Within DFT-r2SCAN, Sc2Ru12P7 (P-6) (r2SCAN structure) is found to have a resistivity–mean free path product for transport along a, constant-λ approximation of 51.0 ×10⁻¹⁶ Ω m², a ρ₀λ product along c (constant mean free path approximation) of 14.0 ×10⁻¹⁶ Ω m² and a product of bulk resistivity and electron mean free path ρ$_{0λ}$ (constant λ, conductivity averaged over directions) of 27.1 ×10⁻¹⁶ Ω m².
Within RPBE ΔSCF on r2SCAN+rVV10 geometries, an N atom (bonded to 2 C and Zr, and to Ru of the surface) of intact adsorbed ZrCp(NMe2)3 on Ru(0001) with a quarter monolayer of atomic oxygen adsorbed at hcp hollows in a (2×2) arrangement (θ = 0.99 nm⁻²) (remark: not checked against measurements) is found to have a N 1s binding energy shift relative to N bonded to 2 C and Zr in gas-phase CpZr(NMe2)3, with the work function of the adsorbate-free surface added of 0.21 eV.